DFT-LDA gives GaBP2 (R3m) a volume per atom of 15.3 Å³/atom. DFT (PBEsol) predicts that InSc2AlN4 (P2/m) has a volume per atom of 10.9 Å³/atom. SevenNet-l3i5 (machine-learned potential) predicts that YFeAsS (P4/nmm) (remark: doubtful: it relaxed to a cell whose proportions differ from the given one's by over 8%) has a volume per atom of 18.3 Å³/atom. DFT (PBEsol) gives Cs2SiCl5F (I4mm) a volume per atom of 28.2 Å³/atom. SevenNet-l3i5+D3(BJ) (machine-learned potential) predicts that GeSiO4 (F222) has a volume per atom of 15.1 Å³/atom. DFT (PBE) gives ZnCd2Se2Te (P3m1) a volume per atom of 29.5 Å³/atom. PET-OMat-S (machine-learned potential) gives Ti3Cr2N5 (C2/m) a volume per atom of 9.2 Å³/atom. PET-MAD-S 1.6 (machine-learned potential) gives NbZr4C3N2 (Imm2) a volume per atom of 12.4 Å³/atom.